Computed values

| compound | symmetry | system | functional | remark | result | experiment |
|---|---|---|---|---|---|---|
| CoAl3 | P4/mmm | Mn substituting for Co, 1 in 8 | r²SCAN | - | substitution energy 0.69 eV | - |
| Pd5Cu2 | C2/m | (100) surface, 5.5 Å film | MEAM (force field) | - | surface energy 1.34 J/m2 | - |
| InGaAs2 | P3m1 | neutral As vacancy (next to 4 In), 32-atom cell | GGA-PBEsol | doubtful | net spin moment of the cell 0.223 μB; largest spin moment on one atom 0.022 μB | - |
| CuIn2O4 | I41/amd | - | LDA | - | density of states within about 0.4 eV of the Fermi level 0.794 states/eV per atom; largest spin moment on one atom 0.000 μB | - |
| Nb2Se3SBr4 | Cm | - | PBE+D3(BJ) | - | density 5.199 g/cm³; mean distance to the nearest neighbour 2.491 Å; lattice constant a 6.594 Å; lattice constant b 11.61 Å; lattice constant c 6.908 Å; β of the conventional cell 110.7 ° | - |
| magnesium zinc sulfide Mg3ZnS4 | P-1 | - | r²SCAN | - | lattice constant a 3.650 Å; lattice constant b 6.318 Å; lattice constant c 6.327 Å; density 3.216 g/cm³; mean distance to the nearest neighbour 2.566 Å; mean distance from Zn to its 6 nearest neighbours 2.558 Å | - |
| potassium sodium aluminum fluoride K2NaAlF6 | Fm-3m | neutral K monovacancy, 40 atoms per supercell | GGA-PBEsol | - | net spin moment of the cell 0.977 μB; largest spin moment on one atom 0.038 μB | - |
| omega-phase Ti | - | (10-10) face, t_film = 10.6 Å | MEAM (force field) | - | surface energy 2.77 J/m2 | Ti (P63/mmc): mean surface energy = 1.7 J/m² |
| gallium aluminum selenide GaAlSe3 | Cc | - | GGA-PBEsol | - | mean electron mass 0.17 m_e | - |
| Ti2HfCN2 | P-3m1 | - | GGA-PBEsol | - | lattice constant a 3.089 Å; lattice constant c 7.461 Å | - |
| titanium molybdenum iridium silicide Ti2MoIrSi4 | Pm | neutral Ir-on-Mo antisite defect, 32 atoms per supercell | r²SCAN | doubtful: the average over energy may be far from the value at the Fermi level itself, and can even change the other way | density of states within about 0.4 eV of the Fermi level 0.497 states/eV per atom | - |
| rock-salt PbSe | Fm-3m | neutral Se monovacancy, 32 atoms per supercell | WC | doubtful: the moment doesn't fit the electron count, so bands are partly filled on this k-mesh | net spin moment of the cell 0.741 μB; largest spin moment on one atom 0.088 μB | - |